With r²SCAN, we obtain for the (11-3) facet of Ag13Ga5 (No. 6) a surface energy of 0.87 J/m2.

Calculations on the (11-22) facet of CsTlO2 (No. 194) with band alignment in G0W0 (on r2SCAN's bands) (remark: about 1.2 eV less on a face of like energy) yield an ionisation energy by G0W0 of 4.62 eV, an electron affinity by G0W0 of 2.40 eV, a barrier for holes from GaAs by G0W0 at the most stable face of -1.12 eV and a limiting barrier from GaAs by G0W0 of -1.12 eV.